First-principles data

[r2SCAN meta-GGA] low-density a-InGaZnO4 model with ρ = 5.53 g·cm⁻³, Zn atom (bonded to 5 O at 1.94 to 2.49 Å), pristine structure from quench run 6 (remark: such values missed their lab check; a learned potential made the glass): nuclear quadrupole coupling constant C_Q of ⁶⁷Zn = -17.7 MHz, asymmetry parameter η of the electric field gradient tensor = 0.62